First-principles data

Within r2SCAN, RuRh (space group P6̄m2, #187) is found to have a first-neighbor distance r(Ru–Rh) of 2.66 angstrom. CaEuAuAs (space group F4̄3m, #216) was studied in r2SCAN, where its first-neighbor distance r(Ca–As) equals 3.17 angstrom, its first-neighbor distance r(Ca–Au) equals 3.17 angstrom and its first-neighbor distance r(Eu–Au) equals 3.17 angstrom. Within r2SCAN, Sc₉S₂ (space group Cmc2₁, #36) is found to have a first-neighbor distance r(Sc–S) of 2.68 angstrom and a shortest Sc–Sc distance of 2.99 angstrom. Within r2SCAN+U, RbNpO2(NO3)3 (space group R-3c) is found to have a first-neighbor distance r(N–O) of 1.21 angstrom, a first-neighbor distance r(Np–O) of 1.74 angstrom and a first-neighbor distance r(Rb–O) of 2.97 angstrom. C₁₄H₁₆N₁₄Zn (space group C2/m, #12) was studied in r2SCAN+rVV10, where its first-neighbor distance r(C–H) equals 1.08 angstrom, its shortest N–N distance equals 1.17 angstrom, its first-neighbor distance r(C–N) equals 1.32 angstrom and its first-neighbor distance r(Zn–N) equals 2.15 angstrom. Within r2SCAN+rVV10, C13H14AgF3N2O5S (space group P-1) is found to have a first-neighbor distance r(C–H) of 1.08 angstrom, a first-neighbor distance r(C–F) of 1.34 angstrom, a first-neighbor distance r(C–N) of 1.34 angstrom, a first-neighbor distance r(C–O) of 1.34 angstrom, a first-neighbor distance r(O–S) of 1.45 angstrom and a first-neighbor distance r(Ag–N) of 2.14 angstrom. Within r2SCAN+U, Na2CdNiCl6 (space group R3) is found to have a first-neighbor distance r(Ni–Cl) of 2.43 angstrom, a first-neighbor distance r(Cd–Cl) of 2.60 angstrom and a first-neighbor distance r(Na–Cl) of 2.71 angstrom. SrRh6SiP3 (space group P-6m2) was studied in r2SCAN, where its first-neighbor distance r(Rh–P) equals 2.39 angstrom, its first-neighbor distance r(Rh–Si) equals 2.46 angstrom and its first-neighbor distance r(Sr–P) equals 2.99 angstrom. YMnB4 (space group Pbam) was studied in r2SCAN, where its shortest B–B distance equals 1.71 angstrom, its first-neighbor distance r(Mn–B) equals 2.24 angstrom and its first-neighbor distance r(Y–B) equals 2.60 angstrom. Within r2SCAN+rVV10, AgZnGaSe3 (space group Cm) is found to have a first-neighbor distance r(Ga–Se) of 2.35 angstrom, a first-neighbor distance r(Zn–Se) of 2.41 angstrom and a first-neighbor distance r(Ag–Se) of 2.62 angstrom. Within r2SCAN, MgPt₄CuAl₂ (space group R3̄m, #166) is found to have a first-neighbor distance r(Pt–Al) of 2.60 angstrom, a first-neighbor distance r(Pt–Cu) of 2.62 angstrom and a first-neighbor distance r(Mg–Pt) of 2.65 angstrom. Within r2SCAN, Ba₈RhAu₂Sn (space group P2/m, #10) is found to have a first-neighbor distance r(Ba–Rh) of 3.03 angstrom, a first-neighbor distance r(Ba–Au) of 3.31 angstrom and a first-neighbor distance r(Ba–Sn) of 3.39 angstrom.